Within PBEsol+DMFT, the (110) surface of Ir4CoAl5 (P4/mmm) (6.3 Å film) is found to have a maximum dynamically screened moment of a d shell in the paramagnetic state of 0.301 μ_B, a maximum equal-time d-shell moment of 1.407 μ_B and a quasiparticle mass renormalisation of 1.213.